DFT results

When a neutral Ta vacancy defect (v<sub>Ta</sub>) (14-fold site) in Ta<sub>3</sub>Ru<sub>4</sub>Cu (space group Pmmm, No. 47) (32-atom cell, from the pure elements) is calculated with r²SCAN+rVV10, the defect formation energy is 3.2 eV.
When MnCu<sub>4</sub>In (space group P6<sub>3</sub>mc, No. 186) is calculated with HSE06, the net moment is 0.8 μB per atom.
We ran HSE06 on an ultrathin sheet of Ge<sub>6</sub>SnSe<sub>8</sub> (space group R-3, No. 148) (1 layer) and found that its theoretical band gap is 1.4 eV.
When a (1 0 1)-oriented Sc<sub>3</sub>Ir<sub>2</sub>Ni surface (space group P4/mmm, No. 123) (12.0 Å film) is calculated with WC (remark: doubtful: it includes the strain energy of another functional's geometry), the surface energy is 2.2 J/m².
We ran HSE06 on PdZrSb<sub>2</sub> (space group P4/nmm, No. 129) and found that its density of states within about 0.2 eV of the Fermi level is 0.288 states/eV per atom.
We ran WC on a slab cut parallel to the (100) plane of ScNi<sub>2</sub>B<sub>2</sub>C (about 8 Å thick (on the ordered crystal's own axes), with Pd for the outermost Ni) and found that its density of states within about 0.2 eV of the Fermi level is 0.541 states/eV per atom.
When VW<sub>3</sub>CN<sub>3</sub> (space group P3m1, No. 156) is calculated with r2SCAN, the energy of formation is -0.4 eV per atom.
When InAu3Sb (space group Pmmn) is calculated with MS-B86bl, the theoretical band gap is 0.0 eV.
When ordered Cu<sub>3</sub>VS<sub>2</sub>Te<sub>0.5</sub>Se<sub>1.5</sub> (space group Cm, No. 8) is calculated with r2SCAN, the mean distance from Te to its 4 nearest neighbours is 2.554 Å and the mean distance from Se to its 4 nearest neighbours is 2.399 Å.
We ran PET-OMat-S (machine-learned potential) on a (1 0 0)-oriented BaAl<sub>2</sub>Sn<sub>2</sub> surface (space group I4/mmm, No. 139) (7.0 Å film) and found that its surface energy is 0.5 J/m².
We ran PBEsol on a (10-10)-oriented Bi<sub>2</sub>SbTe surface (space group R-3m, No. 166) (6.6 Å film) and found that its surface energy is 0.5 J/m².
We ran r²SCAN+rVV10 on YScIn6 (space group P4/mmm) and found that its density of states within about 0.4 eV of the Fermi level is 0.398 states/eV per atom.